First-principles data

With r2SCAN, we obtain for tetragonal CaZn₆Ga₂ (P4/mmm) an E_f of -0.20 eV per atom.